Calculated properties

LaYP2 (space group P4/mmm, tetragonal) / DFT-HSE06 (remark: doubtful: it includes the strain energy of another functional's geometry) / enthalpy of mixing ΔH_mix from the Fm-3m end members LaP and YP 52.80 meV atom⁻¹